| Compound | Space group | System | Method | E_vac − EF [eV] |
|---|---|---|---|---|
| CuZn3Ga | Cmcm | (010) surface, 5.7 Å thin film | optPBE-vdW | 4.21 |
| Au4Cu2Zn3 | C2/m | (001) surface, 17.7 Å thin film | BEEF-vdW | 4.71 |